Simulation summary

We ran DFT (r2SCAN) on Ba3Mg3In2Ga (P-62m, hexagonal) (+3% biaxial strain parallel to (11-20)) and found that its lattice parameter a is 8.306 Å, its cell length c is 5.240 Å, its ρ is 4.287 g/cm³, its mean distance to the closest neighbouring atom is 3.240 Å, its minimum first-shell distance around Ba is 3.420 Å and its maximum distance from Ba to its first-shell neighbors is 4.362 Å.
We ran DFT (r2SCAN) on NbPd2 (Immm) (at 6 GPa) and found that its lattice parameter a is 2.800 Å, its cell parameter along the b axis is 3.900 Å, its cell length c is 8.333 Å, its ρ is 11.16 g/cm³, its mean distance to the closest neighbouring atom is 2.773 Å and its minimum first-shell distance around Nb is 2.773 Å.
We ran DFT (r2SCAN) on AgCuHgGeTe4 (I-4, tetragonal) and found that its lattice parameter a is 6.323 Å, its cell length c is 12.16 Å, its ρ is 6.525 g/cm³, its mean distance to the closest neighbouring atom is 2.634 Å, its minimum first-shell distance around Cu is 2.560 Å and its maximum distance from Cu to its first-shell neighbors is 2.560 Å.
We ran DFT (r2SCAN) on Ge3SiC2 (P1, triclinic) (under 5 GPa) and found that its lattice parameter a is 3.391 Å, its cell parameter along the b axis is 4.927 Å, its cell length c is 5.902 Å, its ρ is 5.249 g/cm³ and its mean distance to the closest neighbouring atom is 1.845 Å.
When Ba5SnS6 (C2/m, monoclinic) (-3% biaxial strain parallel to (100)) is calculated with hybrid DFT (HSE06), the lattice parameter a is 7.906 Å, the cell parameter along the b axis is 13.01 Å, the cell length c is 7.501 Å, the ρ is 4.530 g/cm³, the mean distance to the closest neighbouring atom is 3.070 Å and the minimum first-shell distance around Ba is 3.111 Å.
When CdMg5Te6 (P3m1, trigonal) is calculated with hybrid DFT (HSE06), the lattice parameter a is 4.582 Å, the cell length c is 22.41 Å, the ρ is 4.073 g/cm³ and the mean distance to the closest neighbouring atom is 2.799 Å.
We ran DFT (r2SCAN) on CsTlTaCl6 (P3m1, trigonal) (+1.5% biaxial strain parallel to (0001)) and found that its lattice parameter a is 7.216 Å, its cell length c is 5.954 Å, its ρ is 4.521 g/cm³, its mean distance to the closest neighbouring atom is 2.634 Å, its minimum first-shell distance around Tl is 3.230 Å and its maximum distance from Tl to its first-shell neighbors is 3.624 Å.
We ran DFT (r2SCAN) on LaLuCu2O6 (R32, rhombohedral) (under 4 GPa) and found that its lattice parameter a is 5.414 Å, its cell length c is 12.74 Å, its ρ is 8.270 g/cm³, its mean distance to the closest neighbouring atom is 2.005 Å, its minimum first-shell distance around Cu is 1.921 Å and its maximum distance from Cu to its first-shell neighbors is 1.949 Å.
When SrPtGa2Si (I4mm, tetragonal) (under 7.5 GPa) is calculated with DFT (r2SCAN), the lattice parameter a is 4.186 Å, the cell length c is 10.49 Å, the ρ is 8.138 g/cm³, the mean distance to the closest neighbouring atom is 2.565 Å, the minimum first-shell distance around Si is 2.351 Å and the maximum distance from Si to its first-shell neighbors is 2.593 Å.
We ran DFT (r2SCAN) on BaYCu2Ge2 (P-3m1, trigonal) and found that its lattice parameter a is 4.349 Å, its cell length c is 8.125 Å, its ρ is 6.221 g/cm³ and its mean distance to the closest neighbouring atom is 2.745 Å.
When C6H8N2 (P21/c) is calculated with HSE06+D3, the lattice parameter a is 5.600 Å, the cell parameter along the b axis is 4.987 Å, the cell length c is 10.62 Å, the ρ is 1.261 g/cm³, the mean distance to the closest neighbouring atom is 1.149 Å and the conventional unit-cell parameter β is 106.3 deg.
When SbNbO4 (Cmc21) is calculated with DFT (r2SCAN), the lattice parameter a is 3.929 Å, the cell parameter along the b axis is 14.70 Å, the cell length c is 5.775 Å, the ρ is 5.551 g/cm³ and the mean distance to the closest neighbouring atom is 1.949 Å. In the lab, SbNbO4 (stibiocolumbite, Pna21) shows a density of 5.68 g/cm³.
We ran DFT (r2SCAN) on TaW7 (C2/m, monoclinic) and found that its lattice parameter a is 5.511 Å, its cell parameter along the b axis is 9.003 Å, its cell length c is 5.277 Å, its ρ is 18.91 g/cm³, its mean distance to the closest neighbouring atom is 2.747 Å and its conventional unit-cell parameter β is 99.97 deg.
We ran DFT-PBEsol on ZrNi2Sb (Fm-3m) and found that its lattice parameter a is 6.237 Å, its ρ is 9.045 g/cm³ and its mean distance to the closest neighbouring atom is 2.701 Å.
We ran DFT-PBEsol on Mn2Al3Ga3 (C222, orthorhombic) and found that its lattice parameter a is 5.273 Å, its cell parameter along the b axis is 7.912 Å, its cell length c is 5.269 Å, its ρ is 6.043 g/cm³, its mean distance to the closest neighbouring atom is 2.627 Å and its minimum first-shell distance around Mn is 2.619 Å.
When H8N2ClF (F-43m, cubic) (under 5 GPa) is calculated with hybrid DFT (HSE06), the lattice parameter a is 6.970 Å, the ρ is 1.776 g/cm³, the mean distance to the closest neighbouring atom is 1.190 Å, the minimum first-shell distance around F is 1.983 Å, the maximum distance from F to its first-shell neighbors is 1.983 Å and the relative change in volume ΔV/V_0 is -11.90 %.